{"compound": "La2Ag2Al3", "space_group": "C2/m", "method": "r2SCAN", "states at the Fermi level [per eV per atom]": 0.56}
{"compound": "SrRuSi3", "space_group": "I4mm", "method": "r2SCAN", "states at the Fermi level [per eV per atom]": 0.41}
{"compound": "CrPd12Zn3", "space_group": "P4/mmm", "method": "r2SCAN", "states at the Fermi level [per eV per atom]": 1.03}
{"compound": "Zr6TiIn", "space_group": "P4/mmm", "method": "r2SCAN", "states at the Fermi level [per eV per atom]": 1.15}
{"compound": "Ca2LaAu3", "space_group": "P4/mmm", "method": "r2SCAN", "states at the Fermi level [per eV per atom]": 0.64}
{"compound": "BaLaAu2Sn2", "space_group": "P-3m1", "method": "r2SCAN", "states at the Fermi level [per eV per atom]": 0.44}
{"compound": "ThCr2Si2-type LaCo2Si2", "space_group": "I4/mmm", "method": "r2SCAN", "states at the Fermi level [per eV per atom]": 0.58}
{"compound": "MgCo2Ga", "space_group": "P4/mmm", "method": "r2SCAN", "states at the Fermi level [per eV per atom]": 0.45}